DFT results

compound, space group, theory, result
Mn2CrTi3(PO4)6, R3, r²SCAN+U, average Bader volume of Mn 11.6 Å³; average Bader volume of Cr 7.7 Å³; average Bader volume of Ti 7.2 Å³; average Bader volume of P 2.8 Å³; average Bader volume of O 15.4 Å³
β-silver metavanadate, #8, DFT (r2SCAN), average Bader volume of Ag 17.9 Å³; average Bader volume of V 6.7 Å³; average Bader volume of O 12.6 Å³